Calculated properties

## clean AlN(10-10), surface N atom (bonded to 3 Al, and to Al of the adsorbate; level with the adsorbate-free surface's top heavy atom) beside intact adsorbed AlEt3, adsorbate coverage of 1.08 per nm²
r2SCAN+rVV10 results
remark: partly dissociated, with a bond stretched by over 18%; at best metastable, as a reacted form is lower
shortest N–Al bond: 1.87 Å
maximum N–Al bond length: 1.90 Å
substrate–adsorbate bond distance d(N–Al): 1.86 Å